| crystal | symmetry | system | method | remark | result |
|---|---|---|---|---|---|
| hexagonal LiNbF3 | P63/mmc | - | DFT-r2SCAN | - | theoretical VBM–CBM gap 0.0 eV |
| orthorhombic MgZn2Se3 | Imm2 | - | DFT-r2SCAN | - | average volume per atom 24 Å³ per atom |
| cubic LaAlO3 | - | under uniaxial strain of +2% in the [110] direction, other dimensions fixed | DFT-PBEsol | - | strain energy Es 4.930 meV/atom; uniaxial stress (tension positive) 7.610 GPa |
| tetragonal Hf2Zn | I4/mmm | - | DFT (LDA) | - | density of states N(E) averaged over approximately EF ± 0.2 eV 0.785 states/eV per atom; mean carrier speed at the Fermi energy 3.771 10⁵ m/s |
| monoclinic SnSi7C8 | Cm | pressurized to 3 GPa | GFN1-xTB (tight binding) | - | average volume per atom 11 Å³ per atom |
| orthorhombic Hf2ZrTiO8 | Pmm2 | - | DFT-PBEsol | doubtful: it includes the strain energy of another functional's geometry | E_form -3.6 eV/atom |
| trigonal CsRbHfF6 | P3m1 | under uniaxial strain of +3% in the [11-20] direction, other dimensions fixed | HSE06@PBE | - | theoretical smallest valence-to-conduction band gap at the same k-point 9.071 eV |
| orthorhombic AlNbO4 | Cmmm | - | DFT-PBE | - | CBM effective mass 0.85 m_e |